Computed values

1. Hf4Ru3Ir, (100) slab, thickness ≈ 11 Å, indexed as {110} in the underlying cubic cell: mBEEF DOS within ~0.2 eV of EF 0.511 states/eV per atom
2. Al2WO6 (space group P42/mnm), Mo-for-W substitution (Mo_W), 1 of 4 replaced: BEEF-vdW (remark: doubtful: it includes the strain energy of another functional's geometry) energy of substitution 1.07 eV